Task: estimate the PET-MAD-S 1.6+D3(BJ) (machine-learned potential) result for triclinic AlGaP2S6Se2 (space group P1).
Answer: E_mix (ref. AlPS3Se and GaPS3Se, both P1) 0.061 meV/atom